At the PBE+U level, Cs2KFe2O4 (Cc) shows a lattice parameter a of 6.488 angstrom, a lattice constant b of 17.59 angstrom, a c-axis lattice parameter of 6.775 angstrom and a β (conventional cell) of 116.4 deg. At the DFT (PBEsol) level, Hg2MgSTe2 (Imm2) shows a lattice parameter a of 4.466 angstrom, a lattice constant b of 4.476 angstrom, a c-axis lattice parameter of 18.30 angstrom, a density of 6.471 g cm⁻³, an average nearest-neighbor distance ⟨dNN⟩ of 2.659 angstrom and a shortest Hg–X distance (X in the first shell) of 2.622 angstrom. At the DFT (PBEsol) level, AlIn3Sb4 (Pmm2) (-1.5% (100) biaxial strain) shows a lattice parameter a of 4.586 angstrom, a lattice constant b of 8.933 angstrom, a c-axis lattice parameter of 6.290 angstrom, a density of 5.532 g cm⁻³, an average nearest-neighbor distance ⟨dNN⟩ of 2.716 angstrom and a shortest In–X distance (X in the first shell) of 2.775 angstrom. According to DFT (r2SCAN), C5Ta4Zr (R-3m) has a lattice parameter a of 3.190 angstrom, a c-axis lattice parameter of 39.10 angstrom, a density of 12.66 g cm⁻³, an average nearest-neighbor distance ⟨dNN⟩ of 2.243 angstrom, a shortest Ta–X distance (X in the first shell) of 2.231 angstrom and a longest center-to-vertex distance in the Ta coordination polyhedron of 2.250 angstrom. At the DFT (r2SCAN) level, ZrGe2SiO8 (Imm2) (at 4 GPa) shows a lattice parameter a of 6.211 angstrom, a lattice constant b of 6.390 angstrom, a c-axis lattice parameter of 5.873 angstrom, a density of 5.593 g cm⁻³ and an average nearest-neighbor distance ⟨dNN⟩ of 1.838 angstrom. According to DFT (PBEsol), GeO4Sn (P-4m2) has a lattice parameter a of 3.389 angstrom, a c-axis lattice parameter of 5.560 angstrom, a density of 6.639 g cm⁻³ and an average nearest-neighbor distance ⟨dNN⟩ of 1.926 angstrom. According to PBE+D3(BJ), Mo2Se7TeW2 (P3m1) (+3% (0001) biaxial strain) has a lattice parameter a of 3.404 angstrom, a c-axis lattice parameter of 25.47 angstrom, a density of 8.053 g cm⁻³, an average nearest-neighbor distance ⟨dNN⟩ of 2.569 angstrom, a shortest W–X distance (X in the first shell) of 2.560 angstrom and a longest center-to-vertex distance in the W coordination polyhedron of 2.562 angstrom. At the PBE+D3(BJ) level, Li2Nb4O11 (C2/m) (at 6 GPa) shows a lattice parameter a of 14.92 angstrom, a lattice constant b of 3.720 angstrom, a c-axis lattice parameter of 8.918 angstrom, a density of 4.518 g cm⁻³, an average nearest-neighbor distance ⟨dNN⟩ of 1.827 angstrom and a shortest Nb–X distance (X in the first shell) of 1.728 angstrom.